{"formula": "CdIn4As4Se", "sg": "R3m", "case": "(11-26) surface", "xc": "DFT-r2SCAN", "surface energy [J/m2]": 0.72}
{"formula": "LuY₁₇Ir₆O₃₆ (lutetium yttrium iridium oxide)", "sg": "P1, No. 1", "case": "(001)-oriented surface", "xc": "DFT-r2SCAN", "surface energy [J/m2]": 1.34}
{"formula": "Cu₃GeSe₄(111) surface", "sg": "I4̄2m, No. 121", "xc": "DFT-r2SCAN", "surface energy [J/m2]": 0.51}
{"formula": "K7Al2Sb5", "sg": "P21/m", "case": "(100) surface", "xc": "r2SCAN+rVV10", "surface energy [J/m2]": 0.34}
{"formula": "BaCaTe4", "sg": "P4/nbm", "case": "(112) surface", "xc": "r2SCAN+rVV10", "surface energy [J/m2]": 0.51}
{"formula": "Ba-Pd-Zn compound BaPd₂Zn₂", "sg": "I4/mmm, No. 139", "case": "(103)-oriented surface", "xc": "DFT-r2SCAN", "remark": "perhaps lowered by a distortion", "surface energy [J/m2]": 0.75}
{"formula": "BSe", "sg": "R-3m", "case": "(0001) surface", "xc": "r2SCAN+rVV10", "surface energy [J/m2]": 0.15}
{"formula": "Y₆In₃O₂ (yttrium indium oxide)", "sg": "I4/mmm, No. 139", "case": "(001)-oriented surface", "xc": "r2SCAN+rVV10", "surface energy [J/m2]": 0.83}
{"formula": "RuCuBe2", "sg": "P4/mmm", "case": "(112) surface", "xc": "DFT-r2SCAN", "surface energy [J/m2]": 2.75}
{"formula": "Tl₂Hg₅Te₈ (thallium mercury telluride)", "sg": "I4̄m2, No. 119", "case": "(100)-oriented surface", "xc": "r2SCAN+rVV10", "surface energy [J/m2]": 0.29}
{"formula": "Heusler MgNi₂In(111) surface", "sg": "Fm3̄m, No. 225", "case": "treated as non-magnetic", "xc": "DFT-PBEsol", "surface energy [J/m2]": 1.57}
{"formula": "HfNi2Si3", "sg": "I4/mmm", "case": "(001) surface, no spin", "xc": "DFT-r2SCAN", "surface energy [J/m2]": 1.98}
{"formula": "BaSi₂ (barium silicide)", "sg": "P6/mmm, No. 191", "case": "(112̄0)-oriented surface", "xc": "DFT-r2SCAN", "surface energy [J/m2]": 0.35}
{"formula": "InGa3N4", "sg": "P-43m", "case": "(331) surface", "xc": "DFT-r2SCAN", "remark": "may be polar", "surface energy [J/m2]": 2.15}
{"formula": "La3Sn4", "sg": "Cmcm", "case": "(010) surface", "xc": "DFT-PBEsol", "surface energy [J/m2]": 0.75}
{"formula": "ordered HfSn₀.₈₇₅Ge₀.₁₂₅O₄(211) surface", "sg": "Fmmm, No. 69", "xc": "DFT-r2SCAN", "surface energy [J/m2]": 1.61}
{"formula": "Ho₂InSe (holmium indium selenide)", "sg": "P4/nmm, No. 129", "case": "(001)-oriented surface", "xc": "DFT-r2SCAN", "surface energy [J/m2]": 0.54}
{"formula": "Ta₂V₃Ge (tantalum vanadium germanide)", "sg": "P6₃/mmc, No. 194", "case": "(101̄0)-oriented surface", "xc": "DFT-r2SCAN", "surface energy [J/m2]": 2.42}
{"formula": "FeNiCuGe₂ (iron nickel copper germanide)", "sg": "P3m1, No. 156", "case": "(101̄1)-oriented surface", "xc": "DFT-r2SCAN", "surface energy [J/m2]": 1.32}
{"formula": "Pt₅Si₂ (platinum silicide)", "sg": "C2/c, No. 15", "case": "(111̄)-oriented surface", "xc": "DFT-r2SCAN", "surface energy [J/m2]": 1.49}
{"formula": "PtGe2Si21O48", "sg": "C2", "case": "(11-1) surface", "xc": "DFT-r2SCAN", "remark": "may be polar", "surface energy [J/m2]": 1.64}
{"formula": "Sc₃BO₆(011) surface", "sg": "Pnma, No. 62", "xc": "r2SCAN+rVV10", "surface energy [J/m2]": 1.68}
{"formula": "Ba-Pt-Cu compound BaPt₃Cu₂", "sg": "P6/mmm, No. 191", "case": "(101̄1)-oriented surface", "xc": "DFT-r2SCAN", "surface energy [J/m2]": 1.49}
{"formula": "Ag₂SiP₂(001) surface", "sg": "I4̄2d, No. 122", "xc": "DFT-r2SCAN", "remark": "perhaps lowered by a distortion", "surface energy [J/m2]": 0.30}